Computed values

Compound & Symmetry & Case & Theory & C_Q(³⁵Cl) [MHz] & Voronoi atomic spin population ρ [electrons] \\
\hline
β-Ga₂O₃ & C2/m & Ca-on-Ga substitution neighboring a Cl-on-O substitution, charge +1, spin 1/2, on the O site with 3 Ga at a mean 1.91 Å and the Ga site with 6 O at a mean 2.00 Å, about C1 symmetry, nucleus: Cl with 2 Ga at 2.24 to 2.41 Å and 1 Ca at 2.55 Å, part of the defect, 3.39 Å from the atom with the most spin & PBEsol on HSE06 geometries & -20.5 & 0.003 \\